First-principles data

compound & symmetry & theory & volume [Å³/atom] \\
\hline
zinc blende AlP & F$\bar{4}$3m, #216 & GGA-PBEsol & 20.5 \\
ordered Mg$_{0.5}$Zn$_{0.5}$S$_{0.5}$Se$_{0.5}$ & Cm, #8 & GGA-PBEsol & 23.0 \\
Re$_{2}$N & P6$_{3}$/mmc, #194 & GGA-PBE & 11.6 \\
GeC & Imm2, #44 & rev-vdW-DF2 & 14.2 \\
ordered LuSe$_{0.5}$S$_{0.5}$ & P4/mmm, #123 & PBE+D3(BJ) & 20.3 \\
TaPb$_{2}$SiGe$_{4}$ & P$\bar{4}$2m, #111 & GGA-PBE & 28.1 \\
B1 CsBr & - & PBE+D4 & 48.6 \\
In$_{4}$AsN$_{3}$ & P$\bar{4}$3m, #215 & GFN1-xTB (tight binding) & 19.4 \\